Formula & Symmetry & System & Theory & Remark & Result \\
\hline
amorphous HfO₂ with 6.7 OH/nm² & - & reaction O-H* + Zr(NMe2)4 → O-Zr(NMe2)3* + HNMe2 (Zr(NMe2)4 = tetrakis(dimethylamido)zirconium), in-plane cell area 1.19 nm², pressure of the gas 10 Pa & transition-state theory on optB88-vdW//r2SCAN+rVV10 & r2SCAN+rVV10 missed its lab check on sticking probabilities; an upper limit; no saddle was found; one patch of a glass that a learned potential made; with estimated vibrations & log10 of the reaction probability per collision (250 °C) 0.0 \\
B4 zinc monoxide & - & F–vacancy complex (FO–VZn), charge 0, spin 1/2, about C1 symmetry, nucleus: F with 3 Zn at 2.04 to 2.06 Å, part of the defect, 3.65 Å from the atom with the most spin & DD-PBE0 on HSE06 geometries & - & isotropic ¹⁹F hyperfine coupling a -1.12 MHz; axial ¹⁹F hyperfine coupling b (A∥ = a + 2b) 2.03 MHz; net spin on the atom (in its Voronoi cell) 0.000 electrons \\
4H-carborundum & P6₃mc & C–O complex (Cᵢ–Oᵢ), minimum-energy configuration at every charge state & DFT (r2SCAN) & not checked against measurements & lowest principal value of the elastic dipole (positive if it expands the crystal) (charge 0) 10.0 eV; middle principal value of the elastic dipole (positive if it expands the crystal) (charge 0) 16.9 eV; highest principal value of the elastic dipole (positive if it expands the crystal) (charge 0) 50.4 eV \\
elemental silicon (Si) & Fd3̄m & Ti on an interstitial site at the Shockley partial with a 30° angle between Burgers vector and dislocation line, Burgers vector 1/6⟨112⟩, line along ⟨110⟩, glide plane (111), core structure: glide set, with its core atoms paired along the line, one defect per 15.4 Å of line & DFT (r2SCAN) & this method missed its lab check & binding energy to the dislocation (positive if they attract, charge +1) 0.12 eV; binding energy to the dislocation (positive if they attract, charge 0) 0.20 eV \\